DFT results

Na3TeF (space group Pm-3m), temperature: 300, mass of: F, mass: 1.0 | Boltzmann equation in PET-MAD, on a structure that the potential relaxed and DFT didn't, with F's mass set to 1 | share of the lattice thermal conductivity that is tunnelling between modes at 300 K by the Boltzmann equation in a learned potential, with one element's mass changed: 4.00 % | share of the heat-carrying phonons' scattering that is by four-phonon collisions at 300 K by the Boltzmann equation in a learned potential, with one element's mass changed: 17.0 % | free path beyond which half of the heat is carried at 300 K by the Boltzmann equation in a learned potential, with one element's mass changed: 10.4 nm | lattice thermal conductivity along a at 300 K by the Boltzmann equation in a learned potential, with one element's mass changed: 3.21 W/(m K) | lattice thermal conductivity along b at 300 K by the Boltzmann equation in a learned potential, with one element's mass changed: 3.21 W/(m K) | lattice thermal conductivity along c at 300 K by the Boltzmann equation in a learned potential, with one element's mass changed: 3.21 W/(m K)
ordered Cd0.5Zn0.5SiP2 (space group I-4), temperature: 300, mass of: Zn, mass: 9.0 | Boltzmann equation in PET-MAD, on a structure that the potential relaxed and DFT didn't, with Zn's mass set to 9 | share of the lattice thermal conductivity that is tunnelling between modes at 300 K by the Boltzmann equation in a learned potential, with one element's mass changed: 0.57 % | share of the heat-carrying phonons' scattering that is by four-phonon collisions at 300 K by the Boltzmann equation in a learned potential, with one element's mass changed: 7.4 % | free path beyond which half of the heat is carried at 300 K by the Boltzmann equation in a learned potential, with one element's mass changed: 206.9 nm | lattice thermal conductivity along a at 300 K by the Boltzmann equation in a learned potential, with one element's mass changed: 16.54 W/(m K) | lattice thermal conductivity along b at 300 K by the Boltzmann equation in a learned potential, with one element's mass changed: 16.54 W/(m K) | lattice thermal conductivity along c at 300 K by the Boltzmann equation in a learned potential, with one element's mass changed: 15.22 W/(m K)
magnesium indium telluride (MgIn2Te4) (space group P-42m), temperature: 300, mass of: Mg, mass: 200.6 | Boltzmann equation in PET-MAD, on a structure that the potential relaxed and DFT didn't, with Mg's mass set to 200.6 | share of the lattice thermal conductivity that is tunnelling between modes at 300 K by the Boltzmann equation in a learned potential, with one element's mass changed: 1.05 % | share of the heat-carrying phonons' scattering that is by four-phonon collisions at 300 K by the Boltzmann equation in a learned potential, with one element's mass changed: 11.4 % | free path beyond which half of the heat is carried at 300 K by the Boltzmann equation in a learned potential, with one element's mass changed: 70.7 nm | lattice thermal conductivity along a at 300 K by the Boltzmann equation in a learned potential, with one element's mass changed: 4.13 W/(m K) | lattice thermal conductivity along b at 300 K by the Boltzmann equation in a learned potential, with one element's mass changed: 4.13 W/(m K) | lattice thermal conductivity along c at 300 K by the Boltzmann equation in a learned potential, with one element's mass changed: 3.07 W/(m K)
lithium copper arsenide (Li2CuAs) (space group F-43m), temperature: 300, mass of: As, mass: 121.8 | Boltzmann equation in PET-MAD, on a structure that the potential relaxed and DFT didn't, with As's mass set to 121.8 | share of the lattice thermal conductivity that is tunnelling between modes at 300 K by the Boltzmann equation in a learned potential, with one element's mass changed: 5.82 % | share of the heat-carrying phonons' scattering that is by four-phonon collisions at 300 K by the Boltzmann equation in a learned potential, with one element's mass changed: 31.8 % | free path beyond which half of the heat is carried at 300 K by the Boltzmann equation in a learned potential, with one element's mass changed: 11.2 nm | lattice thermal conductivity along a at 300 K by the Boltzmann equation in a learned potential, with one element's mass changed: 4.42 W/(m K) | lattice thermal conductivity along b at 300 K by the Boltzmann equation in a learned potential, with one element's mass changed: 4.42 W/(m K) | lattice thermal conductivity along c at 300 K by the Boltzmann equation in a learned potential, with one element's mass changed: 4.42 W/(m K)